DFT results

Crystal; Symmetry; System; Theory; Remark; Result
Pt; Fm-3m; unsupported 2.94-nm-thick nanosheet with (111) faces, made, 13-layer slab at 300 K, current in the [10-1] direction, from site projections within atomic spheres; PBEsol; -; share of the ballistic conductance (layer 7 from the top) 7.7 %
Ag; Fm-3m; freestanding [100]-oriented nanowire, 1.31 nm in diameter,, 32 atoms per unit cell, T = 300 K, transport along the wire axis, projected onto atomic spheres; r2SCAN; -; share of the ballistic conductance (on the undercoordinated atoms) 61.0 %
Au; Fm-3m; freestanding [111]-oriented nanowire, 1.31 nm in diameter,, 55 atoms per unit cell, T = 300 K, transport along the wire axis, projected onto atomic spheres; r2SCAN; -; share of the ballistic conductance (on the undercoordinated atoms) 67.0 %
WC; P-6m2; unsupported 1.85-nm-thick nanosheet with (0001) faces, made, 13 atomic layers thick, W-terminated top and bottom, current in the [11-20] direction at 300 K, site-projected within atomic spheres; r2SCAN; -; "share of the ballistic conductance (layer 1 from the top, W) 24.2 %; share of the ballistic conductance (layer 2 from the top, C) 2.8 %; share of the ballistic conductance (layer 3 from the top, W) 9.4 %; share of the ballistic conductance (layer 4 from the top, C) 1.1 %; share of the ballistic conductance (layer 5 from the top, W) 7.8 %; share of the ballistic conductance (layer 6 from the top, C) 0.8 %"
TiN; Fm-3m; free-standing 4.02 nm thick (100) film, 19 atomic layers, 300 K, current along [011], by projection on atomic spheres; r2SCAN; -; "share of the ballistic conductance (layer 7 from the top, Ti/N) 5.3 %; share of the ballistic conductance (layer 8 from the top, Ti/N) 5.3 %; share of the ballistic conductance (layer 9 from the top, Ti/N) 5.2 %; share of the ballistic conductance (layer 10 from the top, Ti/N) 5.3 %"
CuAl2; I4/mcm; free-standing 3.96 nm thick (110) film, 37 atomic layers, both faces Al-terminated and cut 1.35 Å above the next Al layer, 300 K, current along [001], by projection on atomic spheres; r2SCAN; -; "share of the ballistic conductance (layer 7 from the top, Cu) 6.0 %; share of the ballistic conductance (layer 8 from the top, Al) 1.2 %; share of the ballistic conductance (layer 9 from the top, Al) 2.5 %; share of the ballistic conductance (layer 10 from the top, Al) 1.1 %; share of the ballistic conductance (layer 11 from the top, Cu) 6.0 %; share of the ballistic conductance (layer 12 from the top, Al) 1.2 %"
MoSi2; I4/mmm; unsupported 1.78-nm-thick nanosheet with (101) faces, made, 18-atomic-layer slab, Si-terminated on both sides, unrelaxed spacing of 0.99 Å to the subsurface Mo layer, T = 300 K, transport along [010], projected onto atomic spheres; r2SCAN; -; "share of the ballistic conductance (layer 1 from the top, Si) 4.5 %; share of the ballistic conductance (layer 2 from the top, Mo) 25.7 %; share of the ballistic conductance (layer 3 from the top, Si) 1.1 %; share of the ballistic conductance (layer 4 from the top, Si) 1.1 %; share of the ballistic conductance (layer 5 from the top, Mo) 11.2 %; share of the ballistic conductance (layer 6 from the top, Si) 0.6 %"
MoP; P-6m2; unsupported 0.8-nm-thick nanosheet with (0001) faces, made, 5 atomic layers thick, P-terminated top and bottom, current in the [11-20] direction at 300 K, site-projected within atomic spheres; r2SCAN; -; "share of the ballistic conductance (layer 1 from the top, P) 13.9 %; share of the ballistic conductance (layer 2 from the top, Mo) 33.4 %; share of the ballistic conductance (layer 3 from the top, P) 5.3 %"
Al3Sc; Pm-3m; unsupported 1.18-nm-thick nanosheet with (111) faces, made, 5 atomic layers thick, top surface covered by an ordered hydrogen overlayer at 3.5 atoms nm⁻², T = 300 K, current ∥ [10-1], from atomic-sphere projections; r2SCAN; -; "share of the ballistic conductance (on the adsorbed H) 0.5 %; share of the ballistic conductance (layer 1 from the top, Al/Sc) 21.0 %; share of the ballistic conductance (layer 2 from the top, Al/Sc) 20.9 %; share of the ballistic conductance (layer 3 from the top, Al/Sc) 16.6 %; share of the ballistic conductance (layer 4 from the top, Al/Sc) 19.0 %; share of the ballistic conductance (layer 5 from the top, Al/Sc) 22.0 %"
VSi2; P6222; unsupported 0.35-nm-thick nanosheet with (10-10) faces, made, 5-layer slab, Si-terminated on both sides, outermost Si–Si interlayer spacing 0.64 Å before relaxation, transport along [1-210] at 300 K, projected onto atomic spheres; r2SCAN; "magnetic here, unlike the bulk, perhaps spuriously; functionals differ widely on its moments"; "share of the ballistic conductance (layer 1 from the top, Si) 8.6 %; share of the ballistic conductance (layer 2 from the top, Si) 3.4 %; share of the ballistic conductance (layer 3 from the top, V) 75.2 %; share of the ballistic conductance (layer 4 from the top, Si) 3.3 %; share of the ballistic conductance (layer 5 from the top, Si) 9.5 %"
RuAl; Pm-3m; unsupported 1.9-nm-thick nanosheet with (110) faces, made, 9 atomic layers thick, top surface covered by an ordered fluorine overlayer at 7.9 atoms nm⁻², T = 300 K, current ∥ [001], from atomic-sphere projections; r2SCAN; -; "share of the ballistic conductance (on the adsorbed F) 0.3 %; share of the ballistic conductance (layer 1 from the top, Al/Ru) 10.9 %; share of the ballistic conductance (layer 2 from the top, Al/Ru) 11.2 %; share of the ballistic conductance (layer 3 from the top, Al/Ru) 9.4 %; share of the ballistic conductance (layer 4 from the top, Al/Ru) 11.9 %; share of the ballistic conductance (layer 5 from the top, Al/Ru) 11.3 %"
Cu; Fm-3m; unsupported 0.72-nm-thick nanosheet with (100) faces, made, 4 atomic layers thick, top surface covered by an ordered chlorine overlayer at 7.8 atoms nm⁻², T = 300 K, current ∥ [011], from atomic-sphere projections; r2SCAN; -; "share of the ballistic conductance (on the adsorbed Cl) 3.6 %; share of the ballistic conductance (layer 1 from the top) 22.1 %; share of the ballistic conductance (layer 2 from the top) 24.5 %; share of the ballistic conductance (layer 3 from the top) 25.5 %; share of the ballistic conductance (layer 4 from the top) 24.3 %"
NiSi2; Fm-3m; free-standing 1.66 nm diameter [100] nanowire, 90 atoms per repeat, as Ni30Si60, 300 K, current along the wire, by projection on atomic spheres; r2SCAN; the k-mesh may miscount a channel; share of the ballistic conductance (on the undercoordinated atoms) 59.0 %
CoAl; Pm-3m; free-standing 0.73 nm thick (111) film, 9 atomic layers, both faces Al-terminated, 300 K, current along [10-1], by projection on atomic spheres; PBEsol; -; "share of the ballistic conductance (layer 1 from the top, Al) 2.6 %; share of the ballistic conductance (layer 2 from the top, Co) 26.6 %; share of the ballistic conductance (layer 3 from the top, Al) 1.3 %; share of the ballistic conductance (layer 4 from the top, Co) 19.2 %; share of the ballistic conductance (layer 5 from the top, Al) 0.7 %"
PtAl; P213; unsupported 1.71-nm-thick nanosheet with (100) faces, made, 14 atomic layers thick, Al/Pt termination on both sides, each cut 0.92 Å above the adjacent Al/Pt layer, at 300 K, current ∥ the less conductive in-plane <100> axis, atomic-sphere projection; r2SCAN; -; "share of the ballistic conductance (layer 13 from the top, Al/Pt) 12.4 %; share of the ballistic conductance (layer 14 from the top, Al/Pt) 11.6 %"
Nb; Im-3m; unsupported 2.97-nm-thick nanosheet with (111) faces, made, 31-layer slab at 300 K, current in the [10-1] direction, from site projections within atomic spheres; r2SCAN; a slightly lower magnetic state may exist; "share of the ballistic conductance (layer 7 from the top) 3.4 %; share of the ballistic conductance (layer 8 from the top) 3.4 %; share of the ballistic conductance (layer 9 from the top) 3.6 %; share of the ballistic conductance (layer 10 from the top) 3.7 %; share of the ballistic conductance (layer 11 from the top) 3.7 %; share of the ballistic conductance (layer 12 from the top) 3.6 %"